Computed values

Q: What does r2SCAN+rVV10 give for LuBiSe2 in R-3m?
A: The net magnetization is 0.00 μB/atom.

Q: What does HSE06 hybrid DFT give for BiScO3 in Pnma?
A: The calculated min. direct gap is 4.05 eV and the calculated fundamental gap including spin–orbit effects is 3.52 eV.

Q: What does r2SCAN meta-GGA give for the (01-15) surface of CaLaAgSeS2 in R3m?
A: The surface energy γ is 0.46 J m-2.

Q: What does r2SCAN+rVV10 give for a (01-12)-oriented surface of rhombohedral CsPbF3?
A: The surface energy γ is 0.21 J m-2.

Q: What does r2SCAN+rVV10 give for Tl2HgS4 in I-4?
A: The ρ is 6.69 g/cm^3, the decomposition energy (negative if stable) is 74 meV atom⁻¹ and the cohesive energy is 2.73 eV atom⁻¹.

Q: What does r2SCAN meta-GGA give for V4CrC4 in I4/m?
A: The B0 is 224 GPa.

Q: What does r2SCAN meta-GGA give for Ga in P42/mnm?
A: The formation energy per atom is 0.29 eV atom⁻¹.

Q: What does PBEsol, with HSE06's band energies give for BaSn2Te3 in P-3m1 (carriers: both)?
A: The share of electron resistivity from LA and TA phonon scattering (nearest 5%) is 5 %, the m*_DOS (electrons, HSE06 bands) is 0.24 m_0, the hole mobility μh along the most favorable axis, calculated with full matrix elements is 260 cm²/(V s), the basal-plane hole mobility (tetragonal, trigonal or hexagonal crystal) is 260 cm²/(V s), the mobility of holes in the c direction for tetragonal, trigonal or hexagonal symmetry is 110 cm²/(V s) and the hole mobility weighted by the density-of-states effective mass to the power 3/2 is 25 cm²/(V s).